First-principles data

LDA gives TiHf2PtSe8 (P2/m) a density of states within about 0.4 eV of the Fermi energy of 0.270 states/eV per atom.
r²SCAN+SOC gives Ba5Ga2Al3Sn (P-6m2) (remark: doubtful) a density of states within about 0.4 eV of the Fermi energy of 0.348 states/eV per atom.
r²SCAN+SOC predicts that Ta10IrPd (P-1) has a density of states within about 0.4 eV of the Fermi energy of 0.658 states/eV per atom and an energy of mixing ΔE_mix (reference states: Ta5Pd and Ta5Ir, both in space group C2/m) of -2.949 meV per atom.
M11-L predicts that hcp Cu has a density of states within about 0.4 eV of the Fermi energy of 0.293 states/eV per atom.
GGA-PBEsol gives Rh substituting for Co (6-fold site) in Sc3Co2In4 (P-6) (1 in 6) a density of states within about 0.4 eV of the Fermi energy of 0.586 states/eV per atom, a spin polarisation of the electronic states near the Fermi level of -8.56 %, a total spin magnetic moment of the cell of 0.734 Bohr magnetons and a largest local spin magnetic moment μ_spin of 0.597 Bohr magnetons.
GGA-PBEsol gives neutral antisite Al on the Ag sublattice (site 3 of 3) in Ag5Al (P4/mmm) (24-atom cell) a density of states within about 0.4 eV of the Fermi energy of 0.256 states/eV per atom.
r²SCAN gives Nb substituting for Ta in Ta3W2Mo3 (R-3m) (1 in 12) a density of states within about 0.4 eV of the Fermi energy of 0.541 states/eV per atom.
GGA-PBEsol gives BaPtGa2 (R-3m) a density of states within about 0.4 eV of the Fermi energy of 0.677 states/eV per atom.